{"formula": "NiLaTeO6", "sg": "C2", "case": "calculated at 600 K", "xc": "r2SCAN+U", "phonon frequency below which 50% of the heat is carried for a grain size of 100 nm [1/cm]": 73, "phonon frequency below which 90% of the heat is carried for a grain size of 100 nm [1/cm]": 286}
{"formula": "MgRbP", "sg": "P4/nmm", "case": "calculated at 300 K", "xc": "r2SCAN+rVV10", "phonon frequency below which 50% of the heat is carried for a grain size of 100 nm [1/cm]": 64, "phonon frequency below which 90% of the heat is carried for a grain size of 100 nm [1/cm]": 236}
{"formula": "TaRuAs", "sg": "F-43m", "case": "at 300 K", "xc": "DFT-r2SCAN", "phonon frequency below which 50% of the heat is carried for a grain size of 100 nm [1/cm]": 104, "phonon frequency below which 90% of the heat is carried for a grain size of 100 nm [1/cm]": 185}
{"formula": "Ba6TeS5", "sg": "C2/m", "case": "at 600 K", "xc": "r2SCAN+rVV10", "phonon frequency below which 50% of the heat is carried for a grain size of 100 nm [1/cm]": 40, "phonon frequency below which 90% of the heat is carried for a grain size of 100 nm [1/cm]": 89}